At the DFT (r2SCAN) level, an O atom (bonded to 1 In and 2 Ga; 3.95 Å from the defect) at interstitial H (charge -1; as a hydroxyl; nearest metals Ga at 2.4 Å, Zn at 2.5 Å, Zn at 2.5 Å, Zn at 2.9 Å and Ga at 3.1 Å) in amorphous InGaZnO4 of low density (5.53 g/cm³) (remark: such values missed their lab check; a learned potential made the glass; it may ionize in a larger cell; metals trap two of the electrons, and in HSE06 such forms are almost never as stable as charge +1; includes a lasting rearrangement of the glass) shows a quadrupole coupling C_Q of ¹⁷O of 4.03 MHz and a field-gradient asymmetry η of 0.78.